{"formula": "Sr₂IrO₃(100)", "sg": "Immm", "case": "slab thickness = 7.3 Å", "xc": "DFT (PBEsol)", "density of electronic states g(E) within roughly 0.2 eV on either side of the Fermi level [states/eV per atom]": 0.424}
{"formula": "MnAl3", "sg": "P42/mnm", "case": "(100) surface, 12.4 Å film", "xc": "r²SCAN+rVV10", "magnetic moment [Bohr magnetons per atom]": 0.48}
{"formula": "Nb2BAs", "sg": "P63/mmc", "case": "P substituting for As, 1 in 8", "xc": "r2SCAN meta-GGA", "density of electronic states g(E) within roughly 0.4 eV on either side of the Fermi level [states/eV per atom]": 0.281}
{"formula": "LiIn₂BiSe₂", "sg": "I-4m2", "xc": "DFT (PBEsol)", "incompressibility [GPa]": 32}
{"formula": "Co₃Ni₂", "sg": "R-3m", "xc": "GAM", "density of electronic states g(E) within roughly 0.2 eV on either side of the Fermi level [states/eV per atom]": 1.135, "degree of spin polarisation around E_F [%]": -76.26, "largest atomic spin magnetic moment [μB]": 1.811}
{"formula": "KNa₂LaCl₆", "sg": "R3", "xc": "HISS", "calculated width of the largest electronic gap close to E_F [eV]": 7.420, "calculated energy gap between occupied and unoccupied states [eV]": 7.420}
{"formula": "trirutile-type MgBi₂O₆", "case": "W_Bi, 1 out of 8", "xc": "DFT (PBEsol)", "ΔE_sub [eV]": -5.44}
{"formula": "SeS₂", "sg": "P1", "case": "Ga_Se (site 1 of 2), 1 out of 12", "xc": "HSE06+D3(BJ)", "remark": "doubtful", "calculated width of the largest electronic gap close to E_F [eV]": 0.977}